{"formula": "cobalt", "sg": "Fm-3m", "xc": "PW91", "incompressibility [GPa]": 230, "measured": "bulk modulus 187 GPa (fcc)"}
{"formula": "ordered Ta0.8Nb0.2N", "sg": "P-6m2", "xc": "r²SCAN", "incompressibility [GPa]": 355}
{"formula": "indium phosphide", "xc": "GGA-PBEsol", "incompressibility [GPa]": 67, "measured": "bulk modulus 72.9 GPa"}
{"formula": "Ga2InB2As5", "sg": "I-4m2", "xc": "GGA-PBEsol", "incompressibility [GPa]": 85}
{"formula": "SnTiSrBaO6", "sg": "P4_2/mmc", "xc": "rigid-ion Morse (force field)", "incompressibility [GPa]": 160}
{"formula": "Sn2GePb2", "sg": "Imm2", "xc": "LDA", "incompressibility [GPa]": 43}
{"formula": "Ga3As2Sb", "sg": "I-4m2", "xc": "PET-OMAD-S (machine-learned potential)", "incompressibility [GPa]": 57}
{"formula": "zinc blende Sn0.5Ge0.5", "xc": "GGA-PBE", "incompressibility [GPa]": 46}